Simulation summary

With rev-vdW-DF2//r2SCAN+rVV10, we obtain for the reaction SiHCl3(g) → SiHCl2* + Cl* (dissociative adsorption; the two halves go to the two atoms of one dimer) at whichever two nearby dimer atoms give the lowest path (bare Si and bare Si) on clean Si(001) 2×1 surface, four-dimer cell (surface cell area 1.18 nm²) (remark: r2SCAN+rVV10 missed its lab check on barriers) an activation barrier (from the adsorbed state) of 0.16 eV, a transition-state energy (relative to the separated reactants) of -0.24 eV, a reverse barrier of 2.06 eV and an overall barrier (largest rise from any state to a later one) of 0.16 eV. With RPBE//r2SCAN+rVV10, we obtain for the etch step (*O)2SiF2 + CHF3(g) → (*O)SiF3 + *OCHF2 (CHF3 breaking the Si-O back bond; once the site has reacted with 1 HF) on SiO$_2$(101) (α-cristobalite, 4.9 F/nm²) (1.63 nm² supercell) (remark: r2SCAN+rVV10 missed its lab check on barriers) an activation barrier (from the adsorbed state) of 2.97 eV, a transition-state energy (relative to the separated reactants) of 3.14 eV, a reverse barrier of 2.26 eV and an overall barrier (largest rise from any state to a later one) of 3.14 eV. Calculations on the etch step *Hf + *OH + HF(g) → *Hf-F + H2O(g) (HF turning OH into H2O; once the site has reacted with 1 HF) on a-HfO$_2$ surface, no adsorbates (surface unit cell of 1.19 nm²) with rev-vdW-DF2//r2SCAN+rVV10 (remark: not checked against measurements; one patch of a glass that a learned potential made) yield an activation barrier (from the adsorbed state) of 0.14 eV, a transition-state energy (relative to the separated reactants) of -0.30 eV, a reverse barrier (from the adsorbed products) of 0.21 eV and an overall barrier (largest rise from any state to a later one, desorption included) of 0.43 eV. With rev-vdW-DF2//r2SCAN+rVV10, we obtain for the reaction C2H2(g) → C2H2* (addition to dangling bonds; one C atom bonds to each site) at two neighbouring atoms of a step's edge (bare C and bare C) on otherwise H-terminated 4H-SiC(0001) with bilayer steps (surface cell area 2.62 nm²) (remark: r2SCAN+rVV10 missed its lab check on barriers; a spin crossing wasn't calculated) an activation barrier (from the adsorbed state) of 0.29 eV, a transition-state energy (relative to the separated reactants) of 0.09 eV, a reverse barrier of 4.26 eV and an overall barrier (largest rise from any state to a later one) of 0.29 eV. With HSE06-D3(BJ)//r2SCAN+rVV10, we obtain for the reaction C2H5* → H* + C2H4(g) (β-hydride elimination; the group's β H atom goes to a surface Ga atom that is two bonds from its site) at two bonded surface atoms (Ga-C2H5 and bare As) on otherwise clean GaAs(111)A-2×2 (surface cell area 1.66 nm²) (remark: not checked against measurements) an activation barrier of 1.88 eV and a reverse barrier (from the adsorbed products) of 0.75 eV. Calculations on the reaction SiMe3(NMe2) → C5H14NSi* + H* (by C-H scission; SiMe3(NMe2) = (dimethylamino)trimethylsilane) on clean molybdenum (110) surface (1.12 nm² surface unit cell) with rev-vdW-DF2//r2SCAN+rVV10 (remark: r2SCAN+rVV10 missed its lab check on barriers) yield an activation barrier (from the adsorbed state) of 0.40 eV and a transition-state energy (relative to the separated reactants) of -0.70 eV. With HSE06-D3(BJ)//r2SCAN+rVV10, we obtain for the reaction N (adatom) + Sb (top layer) → N (top layer) + Sb (adatom) (an adatom's exchange into the top layer) on clean GaSb(110) (1.58 nm² cell) (remark: not checked against measurements; other bonds change too) an activation barrier of 0.60 eV and a reverse barrier of 0.23 eV. With r2SCAN+rVV10, we obtain for the reaction O-H* + Hf(MeCp)2Me2 → O-Hf(MeCp)Me2* + MeCpH (Hf(MeCp)2Me2 = dimethylbis(methylcyclopentadienyl)hafnium) on β-Si3N4(0001) with 6.0 OH and 6.0 NH per nm² (1.50 nm² cell) (remark: this method missed its lab check on barriers; a lower path may exist; the slab has a lower form) an activation barrier (from the adsorbed state) of 1.73 eV and a transition-state energy (relative to the separated reactants) of 0.93 eV. With r2SCAN+rVV10, we obtain for the reaction O-H* + O-BCl2* → (O)2BCl* + HCl (later ligand exchange; following O-H* + BCl3 → O-BCl2* + HCl; the grafted B is bonded to one O of the surface) on hydroxylated α-Al2O3(0001), with 15.3 bridging OH per nm² (1.37 nm² cell) (remark: this method missed its lab check on barriers) an activation barrier of 0.47 eV, a reverse barrier (from the adsorbed products) of 0.87 eV and an overall barrier (largest rise from any state to a later one, desorption included) of 0.63 eV. Calculations on the reaction H* + H* → H2(g) (recombinative desorption) at neighbouring atoms of two dimers in one row (Si-H and Si-H) on Ge(001) 2×1 surface with the first layer replaced by Si, without co-adsorbates (surface cell area 2.56 nm²) with HSE06-D3(BJ)//r2SCAN+rVV10 (remark: r2SCAN+rVV10 missed its lab check on barriers; a bare dimer is flat rather than buckled in some state; a state with two lone dangling bonds may have a lower, spin-polarized form) yield an activation barrier of 2.25 eV and a reverse barrier (from the adsorbed products) of 0.23 eV. Calculations on the reaction O-H* + HfCl4 → O-HfCl3* + HCl on hydroxylated (0001) surface of hexagonal La$_2$O$_3$ with 10.0 OH groups per nm² (1.20 nm² surface unit cell) with HSE06-D3(BJ)//r2SCAN+rVV10 (remark: r2SCAN+rVV10 missed its lab check on barriers; a higher saddle may lie on the way; includes a rearrangement of the surface; other bonds change too; the saddle may be that of another motion; the slab has a lower form; the surface has many forms, and lower ones may exist) yield an activation barrier (from the adsorbed state) of 1.51 eV. Calculations on the reaction Ru(dmpd)2 → C14H21Ru* + H* (by C-H scission; Ru(dmpd)2 = bis(2,4-dimethylpentadienyl)ruthenium) on clean C54-TiSi$_2$(001) (1.57 nm² surface unit cell) with optB88-vdW//r2SCAN+rVV10 (remark: r2SCAN+rVV10 missed its lab check on barriers; a higher saddle may lie on the way; crowded by its periodic images; includes a rearrangement of the surface; other bonds change too; the adsorbed molecule has a nearly broken bond; the slab has a lower form) yield an activation barrier (from the adsorbed state) of 1.31 eV. With HSE06-D3(BJ)//r2SCAN+rVV10, we obtain for the reaction Si2H6(g) → Si2H5* + H* (dissociative adsorption) at the two atoms of one dimer (bare Si and bare Si) on clean Si(001)-(2×1) with a subsurface Sn atom under the reaction site (surface cell area 2.36 nm²) (remark: r2SCAN+rVV10 missed its lab check on barriers) an activation barrier (from the adsorbed state) of 0.28 eV, a transition-state energy (relative to the separated reactants) of -0.53 eV, a reverse barrier of 2.06 eV and an overall barrier (largest rise from any state to a later one) of 0.28 eV. Calculations on the reaction Si-N + H2S → Si-SH + H-N of one molecule with one Si-N bond in amorphous hydrogenated silicon carbonitride (a-SiCN:H) containing 39 at.% hydrogen (Si$_{36}$N$_{22}$C$_{28}$H$_{54}$ model) (at a representative 1.81 Å Si–N bond, attacked Si coordinated by 1 H, 1 N and 2 C, leaving N by 3 Si at 109° and 123° to the bond) with PBE0-D3(BJ) on r2SCAN+rVV10 geometries (remark: barely checked against measurements; the glass is a bond-switching model; probably about 0.2 eV too low, to judge by coupled cluster on molecules) yield an activation barrier (from the molecule's lowest state beside the bond) of 1.10 eV. Calculations on the etch step *Zr + *OH + HBr(g) → *Zr-Br + H2O(g) (HBr turning OH into H2O; once the site has reacted with 1 HBr) on unmodified (-111) face of monoclinic-phase ZrO$_2$ (surface unit cell of 1.33 nm²) with RPBE//r2SCAN+rVV10 (remark: not checked against measurements) yield an activation barrier (from the adsorbed state) of 0.06 eV, a transition-state energy (relative to the separated reactants) of 0.11 eV, a reverse barrier (from the adsorbed products) of 0.32 eV and an overall barrier (largest rise from any state to a later one, desorption included) of 0.11 eV. Calculations on the etch step (*Ge)GeCl3 + Cl(g) → *Ge• + GeCl4(g) (Cl• breaking the last Ge-Ge back bond; once the site has reacted with 2 Cl2) on Ge(100) 2×1 with both atoms of every dimer bearing one Cl (surface unit cell of 1.28 nm²) with HSE06-D3(BJ)//r2SCAN+rVV10 with a ωB97M-V cluster correction (remark: r2SCAN+rVV10 missed its lab check on barriers; includes the strain of a crowded layer; semilocal DFT tends to lower or remove radicals' barriers) yield an activation barrier (from the adsorbed state) of 0.51 eV. Calculations on the reaction CH3O3S* → CH3O2S* + O* at a full inhibitor layer of methanesulfonic acid (bound by MeSO3H → CH3SO3* + ½ H2; 6.1 per nm²) on bare W(110) (1.48 nm² cell) with RPBE//r2SCAN+rVV10 (remark: r2SCAN+rVV10 missed its lab check on layers' densities and losses) yield an activation barrier of 1.29 eV. Calculations on the reaction SiMe3(NEt2) → C7H18NSi* + H* (by C-H scission, on the surface's metal atoms; SiMe3(NEt2) = (diethylamino)trimethylsilane) on bare TiN(100) slab (1.16 nm² surface unit cell) with r2SCAN+rVV10 (remark: this method missed its lab check on barriers) yield an activation barrier (from the adsorbed state) of 1.81 eV and a transition-state energy (relative to the separated reactants) of 0.80 eV. With RPBE//r2SCAN+rVV10, we obtain for the reaction MoCl5 → MoCl4* + Cl* (dissociative adsorption) on adsorbate-free Rh(111) (surface cell area 0.99 nm²) (remark: r2SCAN+rVV10 missed its lab check on barriers; its electronic state is in doubt; r2SCAN+rVV10's magnetism here may be an artefact) an activation barrier (from the adsorbed state) of 0.12 eV, a transition-state energy (relative to the separated reactants) of -1.95 eV and a reverse barrier of 0.30 eV. With r2SCAN+rVV10, we obtain for the reaction O-H* + Ru(tmm)(CO)3 → O-Ru(CO)3(tmm·H)* (Ru(tmm)(CO)3 = tricarbonyl(trimethylenemethane)ruthenium) on a-Si$_2$N$_2$O with NH$_2$, OH and NH surface densities of 1.7, 3.4 and 3.4 nm⁻² (1.18 nm² surface unit cell) (remark: this method missed its lab check on barriers; its edge-sharing tetrahedra may be unusually reactive; one patch of a glass that a learned potential made; the slab has a lower form) an activation barrier (from the adsorbed state) of 1.03 eV and a transition-state energy (relative to the separated reactants) of 0.30 eV. With RPBE//r2SCAN+rVV10, we obtain for the etch step CHF3(g) → CHF2 (on 1 O) + F (on 1 Ga) (CHF3 breaking its C-F bond) on a-InGaZnO$_4$ surface, no adsorbates (surface unit cell of 1.16 nm²) (remark: not checked against measurements; a lower path may exist; one patch of a glass that a learned potential made) an activation barrier (from the adsorbed state) of 1.90 eV, a transition-state energy (relative to the separated reactants) of 1.87 eV and a reverse barrier of 2.94 eV. With rev-vdW-DF2//r2SCAN+rVV10, we obtain for the etch step *AlBr + *Br → AlBr2(g) (the Al is an adatom, and takes Br from the terrace) on Al(111) with 3.6 Br/nm² on the terrace (surface unit cell of 1.10 nm²) (remark: not checked against measurements; another form of the site takes a further ligand with no barrier; the saddle may be that of another motion) an activation barrier (from the start of the path) of 0.06 eV and a reverse barrier (from the adsorbed products) of 0.38 eV. Calculations on the reaction NH2* + butanal → N=C4H8* + H2O on AlN(0001), with NH2 on three in four of the top Al atoms and NH3 on the rest (1.00 nm² cell) with r2SCAN+rVV10 (remark: this method missed its lab check on barriers; a higher saddle may lie on the way; a lower path may exist; a lower, reacted state exists; other bonds change too; the polar slab has an unscreened field) yield an activation barrier (from the adsorbed state) of 2.05 eV.